{"compound": "SiCl4 adsorbed on δ-Ni2Si(100) (b < a < c setting) with Ni termination", "method": "rev-vdW-DF2", "remark": "this method missed its lab check on binding energies", "adsorption free energy in the harmonic approximation at 200 °C and 10 Pa [eV]": 0.28, "adsorption free energy in the harmonic approximation at 300 °C and 10 Pa [eV]": 0.53, "adsorption free energy in the harmonic approximation at 400 °C and 10 Pa [eV]": 0.76}
{"compound": "AlI* on Al-terminated Al3Ta(110)", "method": "rev-vdW-DF2", "remark": "this method missed its lab check on binding energies; the surface itself rearranges; some starts fell apart, so it may be short-lived", "adsorption free energy in the harmonic approximation at 200 °C and 10 Pa [eV]": -0.45, "adsorption free energy in the harmonic approximation at 300 °C and 10 Pa [eV]": -0.20, "adsorption free energy in the harmonic approximation at 400 °C and 10 Pa [eV]": 0.05}
{"compound": "Cu(Me-amd) adsorbed on Cu(111)", "system": "Me-amd: N,N'-dimethylacetamidinate", "method": "r2SCAN+rVV10//rev-vdW-DF2", "remark": "the same calculation in rev-vdW-DF2 missed its lab check on binding energies", "adsorption free energy in the harmonic approximation at 200 °C and 10 Pa [eV]": -2.03, "adsorption free energy in the harmonic approximation at 300 °C and 10 Pa [eV]": -1.72, "adsorption free energy in the harmonic approximation at 400 °C and 10 Pa [eV]": -1.41}
{"compound": "IrF4 adsorbate on IrSi(011) with Si termination, indexed with axes b < a < c", "method": "rev-vdW-DF2", "remark": "this method missed its lab check on binding energies; some starts fell apart, so it may be short-lived", "adsorption free energy in the harmonic approximation at 200 °C and 10 Pa [eV]": -3.17, "adsorption free energy in the harmonic approximation at 300 °C and 10 Pa [eV]": -2.90, "adsorption free energy in the harmonic approximation at 400 °C and 10 Pa [eV]": -2.63}
{"compound": "SiO* on Al-terminated Al3Ti(110)", "method": "RPBE//rev-vdW-DF2", "remark": "the same calculation in rev-vdW-DF2 missed its lab check on binding energies; some starts fell apart, so it may be short-lived", "adsorption free energy in the harmonic approximation at 200 °C and 10 Pa [eV]": -0.66, "adsorption free energy in the harmonic approximation at 300 °C and 10 Pa [eV]": -0.41, "adsorption free energy in the harmonic approximation at 400 °C and 10 Pa [eV]": -0.16}
{"compound": "CH3CHO on Ru(0001)", "method": "r2SCAN+rVV10//rev-vdW-DF2", "remark": "the same calculation in rev-vdW-DF2 missed its lab check on binding energies", "adsorption free energy in the harmonic approximation at 200 °C and 10 Pa [eV]": -0.10, "adsorption free energy in the harmonic approximation at 300 °C and 10 Pa [eV]": 0.18, "adsorption free energy in the harmonic approximation at 400 °C and 10 Pa [eV]": 0.45}
{"compound": "Hhfac adsorbed on Rh(111)", "system": "Hhfac: hexafluoroacetylacetone (enol)", "method": "optB88-vdW//rev-vdW-DF2", "remark": "the same calculation in rev-vdW-DF2 missed its lab check on binding energies", "adsorption free energy in the harmonic approximation at 200 °C and 10 Pa [eV]": -0.48, "adsorption free energy in the harmonic approximation at 300 °C and 10 Pa [eV]": -0.17, "adsorption free energy in the harmonic approximation at 400 °C and 10 Pa [eV]": 0.14}
{"compound": "C2H4/C54-TiSi2(111) (Si-terminated)", "method": "r2SCAN+rVV10//rev-vdW-DF2", "remark": "the same calculation in rev-vdW-DF2 missed its lab check on binding energies", "adsorption free energy in the harmonic approximation at 200 °C and 10 Pa [eV]": 0.26, "adsorption free energy in the harmonic approximation at 300 °C and 10 Pa [eV]": 0.52, "adsorption free energy in the harmonic approximation at 400 °C and 10 Pa [eV]": 0.77}
{"compound": "cyclo[CH2CH2CH2CHCH] adsorbed on Si-terminated NiSi2(111)", "method": "rev-vdW-DF2", "remark": "this method missed its lab check on binding energies", "adsorption free energy in the harmonic approximation at 200 °C and 10 Pa [eV]": 0.19, "adsorption free energy in the harmonic approximation at 300 °C and 10 Pa [eV]": 0.47, "adsorption free energy in the harmonic approximation at 400 °C and 10 Pa [eV]": 0.76}
{"compound": "CH3C(CH2)NH2 adsorbed on the Al/Ni-terminated NiAl(110) surface", "method": "optB88-vdW//rev-vdW-DF2", "remark": "the same calculation in rev-vdW-DF2 missed its lab check on binding energies", "adsorption free energy in the harmonic approximation at 200 °C and 10 Pa [eV]": 0.31, "adsorption free energy in the harmonic approximation at 300 °C and 10 Pa [eV]": 0.56, "adsorption free energy in the harmonic approximation at 400 °C and 10 Pa [eV]": 0.81}
{"compound": "surface-bound MoBr4 on (10-11)-oriented hexagonal MoSi2 with silicon termination", "method": "optB88-vdW//rev-vdW-DF2", "remark": "the same calculation in rev-vdW-DF2 missed its lab check on binding energies; the surface itself rearranges", "adsorption free energy in the harmonic approximation at 200 °C and 10 Pa [eV]": -1.61, "adsorption free energy in the harmonic approximation at 300 °C and 10 Pa [eV]": -1.31, "adsorption free energy in the harmonic approximation at 400 °C and 10 Pa [eV]": -1.02}
{"compound": "SiH3F/RuSi(110) (CsCl-type, Ru/Si-terminated)", "method": "optB88-vdW//rev-vdW-DF2", "remark": "the same calculation in rev-vdW-DF2 missed its lab check on binding energies; some starts fell apart, so it may be short-lived", "adsorption free energy in the harmonic approximation at 200 °C and 10 Pa [eV]": -0.28, "adsorption free energy in the harmonic approximation at 300 °C and 10 Pa [eV]": -0.03, "adsorption free energy in the harmonic approximation at 400 °C and 10 Pa [eV]": 0.22}
{"compound": "chlorine adatom on Si-terminated PtSi(011) (axes chosen so that b < a < c)", "method": "RPBE//rev-vdW-DF2", "remark": "the same calculation in rev-vdW-DF2 missed its lab check on binding energies", "adsorption free energy in the harmonic approximation at 200 °C and 10 Pa [eV]": -2.50, "adsorption free energy in the harmonic approximation at 300 °C and 10 Pa [eV]": -2.30, "adsorption free energy in the harmonic approximation at 400 °C and 10 Pa [eV]": -2.09}
{"compound": "Rh(CH2CHCH2)3 adsorbed on Si-terminated MnP-type RhSi(011) (axes b < a < c)", "method": "optB88-vdW//rev-vdW-DF2", "remark": "the same calculation in rev-vdW-DF2 missed its lab check on binding energies", "adsorption free energy in the harmonic approximation at 200 °C and 10 Pa [eV]": -0.05, "adsorption free energy in the harmonic approximation at 300 °C and 10 Pa [eV]": 0.24, "adsorption free energy in the harmonic approximation at 400 °C and 10 Pa [eV]": 0.52}
{"compound": "CF2O on Ir(211)", "method": "RPBE//rev-vdW-DF2", "remark": "the same calculation in rev-vdW-DF2 missed its lab check on binding energies", "adsorption free energy in the harmonic approximation at 200 °C and 10 Pa [eV]": 0.82, "adsorption free energy in the harmonic approximation at 300 °C and 10 Pa [eV]": 1.07, "adsorption free energy in the harmonic approximation at 400 °C and 10 Pa [eV]": 1.33}
{"compound": "N2 on Mo/N-terminated β-Mo2N(001)", "method": "RPBE//rev-vdW-DF2", "remark": "the same calculation in rev-vdW-DF2 missed its lab check on binding energies", "adsorption free energy in the harmonic approximation at 200 °C and 10 Pa [eV]": 0.67, "adsorption free energy in the harmonic approximation at 300 °C and 10 Pa [eV]": 0.93, "adsorption free energy in the harmonic approximation at 400 °C and 10 Pa [eV]": 1.18}